Calculated properties

Compound; Method; Remark; Height of the Ti atom above the sheet's outer atomic plane (charge +1) [Å]; Bader charge of the Ti atom (charge +1) [e]; Net spin moment (charge 0) [μB]; Distance from the Ti atom to its nearest neighbour, S (charge 0) [Å]; Height of the Ti atom above the sheet's outer atomic plane (charge 0) [Å]; Bader charge of the Ti atom (charge 0) [e]
adsorbed Ti atom (Ti_ad) on free-standing monolayer 1T-HfS2; HSE06 hybrid DFT; such sites, shapes and spins missed their lab check; 0.99; 1.32; 2; 2.35; 0.93; 1.29